When wurtzite GaN with La on 16.7% of the cation sites (stress-free, one quasi-random Ga40La8N48 cell, uniform polarization reversal through the layered hexagonal structure) is calculated with DFT-r2SCAN (remark: the same calculation in r2SCAN+rVV10 missed its lab check; real films switch at far lower fields), the intrinsic E$_{c}$ from the steepest slope of the path (forward) is 33.1 MV/cm and the backward-switching intrinsic E$_{c}$, from the steepest gradient of the energy–polarization path is 32.9 MV/cm.
When a Hf atom (bonded to 6 O at 1.95 to 2.36 Å and 1 F at 2.09 Å; bonded to the added F; 1.4 Å into the amorphous HfO2 from the interface) at an O vacancy with added F (charge -1; 1.6 Å into the amorphous HfO2 from the interface) in a stack of amorphous SiO$_{2}$ capped with amorphous HfO$_{2}$ is calculated with HSE06 ΔSCF (remark: atoms' shifts narrowly missed their lab check; one small model of the interface; includes a wider rearrangement of the stack; atoms move off their sites; the frozen core made Hf's shifts 21% too large in test molecules), the ΔE$_{B}$(Hf 4f) referenced to the average line position inside the a-HfO$_{2}$ layer without the defect is -0.18 eV.
When the reaction S-H* + MoO2Cl2 → S-MoO2Cl* + HCl (first ligand exchange) on zinc-blende ZnS(110), with one H2S for each top Zn, a third of them split into SH and H (1.22 nm² supercell) is calculated with RPBE//r2SCAN+rVV10 (remark: r2SCAN+rVV10 missed its lab check on barriers; the reference surface relaxed to a lower form), the activation energy from the adsorbed state is 0.74 eV, the apparent activation energy (TS relative to the separated reactants) is 0.95 eV, the reverse activation barrier measured from the adsorbed final state is 0.48 eV and the overall reaction barrier, maximum energy rise from any state to a subsequent state, including product desorption is 0.95 eV.
When the splitting of AlH(CH$_{3}$)$_{2}$* into AlH(CH$_{3}$)* and CH$_{3}$* on the aluminum-terminated (100) face of RuAl already carrying 22.3 adsorbed ruthenium atoms per square nanometer (supercell area of 1.07 nm²) is calculated with harmonic transition-state theory on rev-vdW-DF2 (remark: this method missed its lab check on clean surfaces' barriers; a bond is so stretched that an adsorbate may be little more than its pieces; the program warned about an electronic state; an adsorbed state may be short-lived; it may split as it lands; the barrier may be far too high, as the path may not begin at the reactant's lowest pose; the layer is metastable; may be too fast, as any rise to the separated fragments isn't counted; further bonds break past the saddle), the log10 k$_{f}$(200 °C) in s⁻¹ is 9.9, the log10 k$_{f}$(300 °C) in s⁻¹ is 10.5 and the log10 k$_{f}$(400 °C) in s⁻¹ is 10.8.
When interstitial Mn in diamond cubic Si (Fd-3m) (net spin 4 μB at charge +1 and 3 μB at charge 0) is calculated with HISS (remark: from an extrapolated curve; such values missed their lab check), the E(q = 0, R$_{eq}$ of q = +1) − E(q = 0, R$_{eq}$ of q = 0) is 0.06 eV and the Huang–Rhys factor in charge state 0, starting from the geometry of charge state +1 is 2.5.
When an O atom (bonded to 1 In, 1 Ga and 2 Zn at 1.90 to 2.27 Å) in amorphous InGaZnO$_{4}$ quenched at 270 K/ps (defect-free, melt-quenched sample 4) is calculated with HSE06 on r2SCAN geometries (remark: such values missed their lab check; a learned potential made the glass), the ¹⁷O NMR quadrupolar coupling parameter C_Q is -4.82 MHz.
When the band of the symmetric Mo-F stretch of F bonded to three Mo (one mode per cell) at the reacting site before the step F* + H* → HF (earlier: HF dissociates at a bond to H) on bare (110)-oriented Mo (1.1 nm² surface cell) is calculated with rev-vdW-DF2 (remark: not checked against measurements), the per-cell infrared absorption intensity for light polarized normal to the surface is 2.9 km/mol.
We ran PW6B95-D3(BJ)//ωB97X-D3(BJ) on the reactant complex of the gas-phase reaction MoH2Cp2 + Si(OSiH3)3 → MoHCp2 + SiH(OSiH3)3 (doublet; second reactant: a molecular model of an E′ centre, which is a threefold Si with an unpaired electron; surface modeled: silica) (remark: not checked against measurements) and found that its enthalpy change from the free reactants at 298 K is -158.5 kJ/mol.